Simulation summary

Task: estimate the HSE06 result for InAl<sub>4</sub>BAs<sub>6</sub> [P3m1].
Answer: computed band gap 0.2 eV